DFT results

Compound  Symmetry  Functional  ΔEf [eV atom⁻¹]  experimental value
CoO5Sr3  R3m, rhombohedral  r2SCAN+U  -2.39  -
(PCl3)(BrCl)  P1  HSE06+D3  -0.55  -
Sr2Ac6O11  R-3m  r²SCAN  -3.43  -
BaCo2KO4  P2_1, monoclinic  r2SCAN+U  -1.74  -
Ag7ZrF15  R3m  r²SCAN  -1.88  -
MnO7V6  P-3m1, trigonal  r2SCAN+U  -2.06  -
In3Li2NdPt3  Amm2, orthorhombic  r²SCAN  -0.72  -
TlVMoBr6  Cm  r2SCAN+U+rVV10  -0.98  -
C6La  P6_3/mmc, hexagonal  r²SCAN  -0.14  -
Ni5P  P4/mcc, tetragonal  PBE  -0.06  -
EuLiOSe  P4/nmm, tetragonal  r²SCAN  -2.26  -
BLiO6Si2  C2, monoclinic  r²SCAN  -2.81  -
Co6PdPt  P-6m2, hexagonal  r²SCAN  -0.06  -
Dy4Ir7Sn6  I4mm, tetragonal  r²SCAN  -0.59  -
NaBa2ThAs3  Cc  r2SCAN+rVV10  -1.25  -
Mo3NaS6  P6_322, hexagonal  r²SCAN  -0.97  -
Cl3F3N3P3  Cmc2_1, orthorhombic  r2SCAN+D4  -1.34  -
LiMnFe2S4  I-42m  r²SCAN  -0.87  -
β-sodium vanadium trioxide  -  r²SCAN  -2.49  NaVO3 (C2/c): formation enthalpy -1147.7 kJ/mol, or -2.379 eV/atom (298 K)
F4RbTc  C2/c, monoclinic  PBE0  -2.51  -
Cs6NaSbTe  P-6, hexagonal  PBE  -0.49  -
F3NaV  Fddd, orthorhombic  r2SCAN+rVV10  -3.00  -
LiNbTeO6  R3  r²SCAN  -2.00  -
CsIrSe2  P-3m1, trigonal  r²SCAN  -0.72  -
H3Mn2Mo2NaO10  C2/m, monoclinic  r2SCAN+rVV10  -1.91  -
Ba4U2Sb3S3  P-6m2  r²SCAN  -1.62  -
Mo3Se3Sn  P6_3/m, hexagonal  r²SCAN  -0.33  -
Cr3Li3Ni2O8  F222, orthorhombic  r2SCAN+U  -2.10  -
FePd2Se2  Ibam, orthorhombic  r²SCAN  -0.26  -
CaO6Re2  Pmc2_1, orthorhombic  r²SCAN  -2.09  -
Be3C2N4O  I-4m2, tetragonal  r²SCAN  -1.00  -
Ti2ZnB2  P-6m2  r²SCAN  -0.68  -